First-principles data

PBEsol + non-self-consistent spin-orbit coupling on rescaled r2SCAN geometries run on C1 W1 [No. 187], self-supporting film (orientation (0001), thickness 1.28 nm), 9 atomic layers, W-terminated on both sides, ordered N adlayer of 6.8 atoms/nm² on the top surface, T = 300 K, transport along [1-100] (remark: not checked against measurements) finished: G_ball/W = 7.67 G₀/nm, ballistic conductance normalised to cross-sectional area = 0.467 ×10¹⁵ S/m², ratio of ballistic conductance per cross-sectional area to that of the bulk = 1.57, fraction of bulk conductivity at the same constant scattering time = 1.33, ballistic conductance normalised by that of the bare film for the same transport direction = 1.09
RPBE on rescaled r2SCAN geometries run on Al3Sc [Pm-3m], free-standing 1.3 nm thick (110) film, 9 atomic layers, both faces Al-terminated, with 4.2 Cl atoms/nm² adsorbed in an ordered layer on the top face, 300 K, current along [1-10] (remark: not checked against measurements) finished: Sharvin conductance per width GSh/W at a Fermi-level offset of -0.2 eV = 7.92 G₀/nm, Sharvin conductance per width GSh/W at a Fermi-level offset of -0.1 eV = 8.15 G₀/nm, Sharvin conductance per width GSh/W at a Fermi-level offset of +0.1 eV = 7.93 G₀/nm, Sharvin conductance per width GSh/W at a Fermi-level offset of +0.2 eV = 7.27 G₀/nm
RPBE on rescaled r2SCAN geometries run on TaSi2 [P6222], free-standing 2.4 nm thick (0001) film, 11 atomic layers, 300 K, current along [10-10] (remark: not checked against measurements) finished: Sharvin conductance per width GSh/W at a Fermi-level offset of -0.2 eV = 11.3 G₀/nm, Sharvin conductance per width GSh/W at a Fermi-level offset of -0.1 eV = 12.2 G₀/nm, Sharvin conductance per width GSh/W at a Fermi-level offset of +0.1 eV = 12.3 G₀/nm, Sharvin conductance per width GSh/W at a Fermi-level offset of +0.2 eV = 11.7 G₀/nm
PBEsol + non-self-consistent spin-orbit coupling on rescaled r2SCAN geometries run on IrSi [Pnma], free-standing 1.88 nm thick (001) film, 24 atomic layers, both faces Si-terminated and cut 0.89 Å above the next Ir layer, 300 K, current along [100] (remark: not checked against measurements) finished: Sharvin conductance per width GSh/W at a Fermi-level offset of -0.2 eV = 4.05 G₀/nm, Sharvin conductance per width GSh/W at a Fermi-level offset of -0.1 eV = 4.55 G₀/nm, Sharvin conductance per width GSh/W at a Fermi-level offset of +0.1 eV = 3.40 G₀/nm, Sharvin conductance per width GSh/W at a Fermi-level offset of +0.2 eV = 3.44 G₀/nm
DFT-r2SCAN run on ZrSi2 [Cmcm], free-standing 1.83 nm thick (001) film, 10 atomic layers, 300 K, current along [1-10] (remark: not checked against measurements) finished: G_ball/W = 4.25 G₀/nm, ballistic conductance normalised to cross-sectional area = 0.180 ×10¹⁵ S/m², ratio of ballistic conductance per cross-sectional area to that of the bulk = 0.796, fraction of bulk conductivity at the same constant scattering time = 0.492
PBEsol on rescaled r2SCAN geometries run on Al3 Pt2 [No. 164], self-supporting film (orientation (0001), thickness 0.52 nm), 5-atomic-layer slab, both surfaces Al-terminated, unrelaxed spacing of 0.97 Å to the subsurface Pt layer, T = 300 K, transport along [1-100] (remark: not checked against measurements) finished: G_ball/W = 4.33 G₀/nm, ballistic conductance normalised to cross-sectional area = 0.647 ×10¹⁵ S/m², ratio of ballistic conductance per cross-sectional area to that of the bulk = 1.33, fraction of bulk conductivity at the same constant scattering time = 1.13
DFT-r2SCAN run on HfN [Fm-3m], free-standing 0.48 nm thick (110) film, 3 atomic layers, 300 K, current along [1-10] (remark: not checked against measurements; magnetic here, unlike the bulk, perhaps spuriously) finished: Sharvin conductance per width GSh/W at a Fermi-level offset of -0.2 eV = 5.95 G₀/nm, Sharvin conductance per width GSh/W at a Fermi-level offset of -0.1 eV = 5.94 G₀/nm, Sharvin conductance per width GSh/W at a Fermi-level offset of +0.1 eV = 4.97 G₀/nm, Sharvin conductance per width GSh/W at a Fermi-level offset of +0.2 eV = 4.88 G₀/nm
DFT-r2SCAN run on Ti [P63/mmc], free-standing 0.45 nm thick (10-11) film, 4 atomic layers, both faces Ti-terminated and cut 0.37 Å above the next layer, 300 K, current along [1-210] (remark: not checked against measurements; magnetic here, unlike the bulk, perhaps spuriously; very sensitive to the Fermi level) finished: G_ball/W = 0.300 G₀/nm, ballistic conductance normalised to cross-sectional area = 0.0521 ×10¹⁵ S/m², ratio of ballistic conductance per cross-sectional area to that of the bulk = 0.0851, fraction of bulk conductivity at the same constant scattering time = 0.0590, ballistic conductance fraction max(G↑, G↓)/(G↑ + G↓) = 50 %
PBEsol on rescaled r2SCAN geometries run on Al2 Cu1 [No. 140], self-supporting film (orientation (101), thickness 1.12 nm), atomic layers: 18, termination: Al on Cu (both surfaces), as-cut outer layer spacing: 0.34 Å, adsorbate: H (ordered, top surface), coverage: 4.3 atoms/nm², temperature: 300 K, current direction: [010] (remark: not checked against measurements) finished: Sharvin conductance per width GSh/W at a Fermi-level offset of -0.2 eV = 8.38 G₀/nm, Sharvin conductance per width GSh/W at a Fermi-level offset of -0.1 eV = 8.45 G₀/nm, Sharvin conductance per width GSh/W at a Fermi-level offset of +0.1 eV = 7.61 G₀/nm, Sharvin conductance per width GSh/W at a Fermi-level offset of +0.2 eV = 7.68 G₀/nm
DFT-r2SCAN run on Au [No. 225], self-supporting film (orientation (111), thickness 0.71 nm), 3 atomic layers thick, top surface covered by an ordered chlorine overlayer at 6.8 atoms nm⁻², T = 300 K, current ∥ [10-1] (remark: not checked against measurements; the adsorbed atoms are so close that they probably repel and overlap) finished: Sharvin conductance per width GSh/W at a Fermi-level offset of -0.2 eV = 5.83 G₀/nm, Sharvin conductance per width GSh/W at a Fermi-level offset of -0.1 eV = 6.18 G₀/nm, Sharvin conductance per width GSh/W at a Fermi-level offset of +0.1 eV = 5.61 G₀/nm, Sharvin conductance per width GSh/W at a Fermi-level offset of +0.2 eV = 5.65 G₀/nm
PBEsol on rescaled r2SCAN geometries run on Re [P63/mmc], free-standing 0.48 nm thick (10-10) film, 4 atomic layers, both faces Re-terminated and cut 0.80 Å above the next layer, 300 K, current along [0001] (remark: not checked against measurements) finished: Sharvin conductance per width GSh/W at a Fermi-level offset of -0.2 eV = 8.39 G₀/nm, Sharvin conductance per width GSh/W at a Fermi-level offset of -0.1 eV = 7.74 G₀/nm, Sharvin conductance per width GSh/W at a Fermi-level offset of +0.1 eV = 7.36 G₀/nm, Sharvin conductance per width GSh/W at a Fermi-level offset of +0.2 eV = 8.13 G₀/nm
RPBE on rescaled r2SCAN geometries run on Ni2 Si1 [No. 62], self-supporting film (orientation (010), thickness 0.92 nm), 5-atomic-layer film with current flowing along [100] at 300 K (remark: not checked against measurements) finished: Sharvin conductance per width GSh/W at a Fermi-level offset of -0.2 eV = 5.17 G₀/nm, Sharvin conductance per width GSh/W at a Fermi-level offset of -0.1 eV = 4.97 G₀/nm, Sharvin conductance per width GSh/W at a Fermi-level offset of +0.1 eV = 9.65 G₀/nm, Sharvin conductance per width GSh/W at a Fermi-level offset of +0.2 eV = 9.41 G₀/nm
DFT-r2SCAN run on Si2 Ti1 [No. 70], self-supporting film (orientation (010), thickness 1.24 nm), j ∥ [100], 300 K, a < b < c setting, 18 layers of atoms, top and bottom cleaved 0.72 Å beyond the next Ti layer to expose Si, top covered with an ordered array of 4.9 N adatoms per nm² (remark: not checked against measurements; partly reconstructed from the ideal cut) finished: Sharvin conductance per width GSh/W at a Fermi-level offset of -0.2 eV = 7.65 G₀/nm, Sharvin conductance per width GSh/W at a Fermi-level offset of -0.1 eV = 7.31 G₀/nm, Sharvin conductance per width GSh/W at a Fermi-level offset of +0.1 eV = 6.77 G₀/nm, Sharvin conductance per width GSh/W at a Fermi-level offset of +0.2 eV = 7.05 G₀/nm
PBEsol + non-self-consistent spin-orbit coupling on rescaled r2SCAN geometries run on Al3Hf [I4/mmm], free-standing 0.23 nm thick (112) film, D022 structure, 1 atomic layer, 300 K, current along [1-10] (remark: not checked against measurements; the relaxation wasn't fully converged; functionals differ widely on its moments; run without spin, though it may be magnetic) finished: G_ball/W = 1.36 G₀/nm, ballistic conductance normalised to cross-sectional area = 0.450 ×10¹⁵ S/m², ratio of ballistic conductance per cross-sectional area to that of the bulk = 0.987, fraction of bulk conductivity at the same constant scattering time = 0.371
RPBE on rescaled r2SCAN geometries run on Os1 Si1 [No. 221], self-supporting film (orientation (110), thickness 1.46 nm), 7-atomic-layer film with current flowing along [001] at 300 K (remark: not checked against measurements) finished: G_ball/W = 11.8 G₀/nm, ballistic conductance normalised to cross-sectional area = 0.622 ×10¹⁵ S/m², ratio of ballistic conductance per cross-sectional area to that of the bulk = 1.36, fraction of bulk conductivity at the same constant scattering time = 0.792
RPBE on rescaled r2SCAN geometries run on Al3 Os2 [No. 139], self-supporting film (orientation (110), thickness 1.76 nm), 8-atomic-layer film with current flowing along [1-1-1] at 300 K (remark: not checked against measurements) finished: Sharvin conductance per width GSh/W at a Fermi-level offset of -0.2 eV = 9.19 G₀/nm, Sharvin conductance per width GSh/W at a Fermi-level offset of -0.1 eV = 8.61 G₀/nm, Sharvin conductance per width GSh/W at a Fermi-level offset of +0.1 eV = 6.41 G₀/nm, Sharvin conductance per width GSh/W at a Fermi-level offset of +0.2 eV = 5.48 G₀/nm
RPBE on rescaled r2SCAN geometries run on P1 Ta1 [No. 109], self-supporting film (orientation (001), thickness 0.57 nm), thickness: 4 atomic layers, termination: asymmetric (Ta on top), top-side adsorbate: ordered H at 9 atoms/nm², temperature: 300 K, transport axis: in-plane <100> with the higher conductance (remark: not checked against measurements; the relaxation wasn't fully converged; functionals differ widely on its moments; another spin state competes) finished: G_ball/W = 4.95 G₀/nm, ballistic conductance normalised to cross-sectional area = 0.668 ×10¹⁵ S/m², ratio of ballistic conductance per cross-sectional area to that of the bulk = 13.2, fraction of bulk conductivity at the same constant scattering time = 8.52, ballistic conductance normalised by that of the bare film for the same transport direction = 0.984
PBEsol on rescaled r2SCAN geometries run on As1 Nb1 [No. 109], self-supporting film (orientation (112), thickness 0.68 nm), [11-1] transport at 300 K, asymmetrically terminated film of 6 atomic planes, Nb-terminated top side decorated with ordered O adatoms at an areal density of 3.2 nm⁻² (remark: not checked against measurements; functionals differ widely on its moments) finished: Sharvin conductance per width GSh/W at a Fermi-level offset of -0.2 eV = 1.27 G₀/nm, Sharvin conductance per width GSh/W at a Fermi-level offset of -0.1 eV = 2.43 G₀/nm, Sharvin conductance per width GSh/W at a Fermi-level offset of +0.1 eV = 2.13 G₀/nm, Sharvin conductance per width GSh/W at a Fermi-level offset of +0.2 eV = 2.12 G₀/nm
RPBE on rescaled r2SCAN geometries run on Al3 Pd2 [No. 164], self-supporting film (orientation (10-10), thickness 0.8 nm), 7 atomic layers, Al-terminated on both sides, T = 300 K, transport along [0001] (remark: not checked against measurements) finished: G_ball/W = 3.33 G₀/nm, ballistic conductance normalised to cross-sectional area = 0.317 ×10¹⁵ S/m², ratio of ballistic conductance per cross-sectional area to that of the bulk = 0.695, fraction of bulk conductivity at the same constant scattering time = 0.557
RPBE on rescaled r2SCAN geometries run on Al3 Ru2 [No. 139], self-supporting film (orientation (110), thickness 0.44 nm), 2-atomic-layer film with current flowing along [1-10] at 300 K (remark: not checked against measurements; functionals differ widely on its moments) finished: G_ball/W = 4.99 G₀/nm, ballistic conductance normalised to cross-sectional area = 0.878 ×10¹⁵ S/m², ratio of ballistic conductance per cross-sectional area to that of the bulk = 1.75, fraction of bulk conductivity at the same constant scattering time = 1.17
DFT-r2SCAN run on NbP [I41md], free-standing 0.66 nm thick (112) film, 6 atomic layers, unlike faces with the top one Nb-terminated, with 3.4 N atoms/nm² adsorbed in an ordered layer on the top face, 300 K, current along [11-1] (remark: not checked against measurements; magnetic here, unlike the bulk, perhaps spuriously; functionals differ widely on its moments) finished: G_ball/W = 1.95 G₀/nm, ballistic conductance normalised to cross-sectional area = 0.230 ×10¹⁵ S/m², ratio of ballistic conductance per cross-sectional area to that of the bulk = 6.50, fraction of bulk conductivity at the same constant scattering time = 3.62, ballistic conductance fraction max(G↑, G↓)/(G↑ + G↓) = 57 %, ballistic conductance normalised by that of the bare film for the same transport direction = 1.51
PBEsol + non-self-consistent spin-orbit coupling on rescaled r2SCAN geometries run on OsAl [Pm-3m], free-standing 0.43 nm thick (111) film, 5 atomic layers, both faces Al-terminated, 300 K, current along [10-1] (remark: not checked against measurements; functionals differ widely on its moments) finished: Sharvin conductance per width GSh/W at a Fermi-level offset of -0.2 eV = 6.01 G₀/nm, Sharvin conductance per width GSh/W at a Fermi-level offset of -0.1 eV = 5.76 G₀/nm, Sharvin conductance per width GSh/W at a Fermi-level offset of +0.1 eV = 5.35 G₀/nm, Sharvin conductance per width GSh/W at a Fermi-level offset of +0.2 eV = 4.50 G₀/nm
RPBE on rescaled r2SCAN geometries run on Pt2 Si1 [No. 139], self-supporting film (orientation (101), thickness 0.66 nm), 6-atomic-layer slab, both surfaces Pt-terminated, unrelaxed spacing of 0.82 Å to the subsurface Si layer, T = 300 K, transport along [1-1-1] (remark: not checked against measurements) finished: G_ball/W = 4.15 G₀/nm, ballistic conductance normalised to cross-sectional area = 0.483 ×10¹⁵ S/m², ratio of ballistic conductance per cross-sectional area to that of the bulk = 0.616, fraction of bulk conductivity at the same constant scattering time = 0.550
DFT-PBEsol run on Co [P63/mmc], free-standing 1.19 nm thick (0001) film, 6 atomic layers, with 9.6 O atoms/nm² adsorbed in an ordered layer on the top face, 300 K, current along [11-20] (remark: not checked against measurements) finished: G_ball/W = 13.4 G₀/nm, ballistic conductance normalised to cross-sectional area = 0.873 ×10¹⁵ S/m², ratio of ballistic conductance per cross-sectional area to that of the bulk = 0.782, fraction of bulk conductivity at the same constant scattering time = 0.572, majority-spin ballistic conductance fraction G_maj/(G_maj + G_min) = 39 %
RPBE on rescaled r2SCAN geometries run on Al1 Ti1 [No. 123], self-supporting film (orientation (111), thickness 1.16 nm), 5 atomic layers thick, transport along [1-10] at 300 K, indices refer to the four-atom unit cell (remark: not checked against measurements) finished: Sharvin conductance per width GSh/W at a Fermi-level offset of -0.2 eV = 8.44 G₀/nm, Sharvin conductance per width GSh/W at a Fermi-level offset of -0.1 eV = 8.21 G₀/nm, Sharvin conductance per width GSh/W at a Fermi-level offset of +0.1 eV = 7.29 G₀/nm, Sharvin conductance per width GSh/W at a Fermi-level offset of +0.2 eV = 7.33 G₀/nm
PBEsol on rescaled r2SCAN geometries run on Al1 Ni1 [No. 221], self-supporting film (orientation (110), thickness 5.06 nm), 25-atomic-layer film with current flowing along [001] at 300 K (remark: not checked against measurements) finished: G_ball/W = 60.2 G₀/nm, ballistic conductance normalised to cross-sectional area = 0.921 ×10¹⁵ S/m², ratio of ballistic conductance per cross-sectional area to that of the bulk = 0.926, fraction of bulk conductivity at the same constant scattering time = 0.820
PBEsol on rescaled r2SCAN geometries run on Pd1 Si1 [No. 62], self-supporting film (orientation (010), thickness 1.38 nm), 8-atomic-layer film with current flowing along [100] at 300 K (remark: not checked against measurements) finished: G_ball/W = 8.87 G₀/nm, ballistic conductance normalised to cross-sectional area = 0.501 ×10¹⁵ S/m², ratio of ballistic conductance per cross-sectional area to that of the bulk = 0.828, fraction of bulk conductivity at the same constant scattering time = 0.518
RPBE on rescaled r2SCAN geometries run on N1 W2 [No. 141], self-supporting film (orientation (100), thickness 0.21 nm), 1 atom thick, at 300 K, current in the [010] direction (remark: not checked against measurements) finished: G_ball/W = 2.22 G₀/nm, ballistic conductance normalised to cross-sectional area = 0.793 ×10¹⁵ S/m², ratio of ballistic conductance per cross-sectional area to that of the bulk = 0.898, fraction of bulk conductivity at the same constant scattering time = 0.679, ballistic conductance fraction max(G↑, G↓)/(G↑ + G↓) = 50 %
PBEsol + non-self-consistent spin-orbit coupling on rescaled r2SCAN geometries run on Al2 Pt1 [No. 225], self-supporting film (orientation (100), thickness 0.79 nm), 5 atomic layers, Al-terminated on both sides, T = 300 K, transport along [011] (remark: not checked against measurements) finished: G_ball/W = 6.71 G₀/nm, ballistic conductance normalised to cross-sectional area = 0.662 ×10¹⁵ S/m², ratio of ballistic conductance per cross-sectional area to that of the bulk = 0.772, fraction of bulk conductivity at the same constant scattering time = 0.645
PBEsol on rescaled r2SCAN geometries run on Al3 Ir1 [No. 194], self-supporting film (orientation (0001), thickness 0.77 nm), 6-atomic-layer slab, Al-terminated on both sides, unrelaxed spacing of 1.32 Å to the subsurface Al/Ir layer, T = 300 K, transport along [11-20] (remark: not checked against measurements) finished: Sharvin conductance per width GSh/W at a Fermi-level offset of -0.2 eV = 5.02 G₀/nm, Sharvin conductance per width GSh/W at a Fermi-level offset of -0.1 eV = 5.79 G₀/nm, Sharvin conductance per width GSh/W at a Fermi-level offset of +0.1 eV = 5.09 G₀/nm, Sharvin conductance per width GSh/W at a Fermi-level offset of +0.2 eV = 4.84 G₀/nm